Simulation summary

GGA-PBEsol predicts that Li1 Se1 (P-1) has a calculated band gap of 0.56 eV.
LC-ωPBE gives dicalcium germanide (Ca2Ge) (Fm-3m) (+1.5% biaxial strain in (001), no Poisson relaxation) a calculated band gap of 4.80 eV.
Experimentally, Ir1 Mo3 (Pm-3n) has a band gap of 0 eV (a metal, no gap). HSE12 predicts that Ir1 Mo3 (Pm-3n) has a calculated band gap of 0.00 eV.
HSE06 hybrid DFT predicts that F2 O6 Sc1 Se2 Y1 (Pm) has a calculated band gap of 5.26 eV.
DFT-LDA gives Cu3 Sc1 (I4/mmm) a calculated band gap of 0.00 eV.
HSE06 hybrid DFT gives Ag1 Au1 (Fd-3m) a calculated band gap of 0.00 eV.
HSE06 hybrid DFT gives In1 Zr3 (Pm-3n) a calculated band gap of 0.00 eV.
mBEEF predicts that I5 Li1 Sn2 (C2) (-1% uniaxial deformation along [100]) has a calculated band gap of 1.56 eV.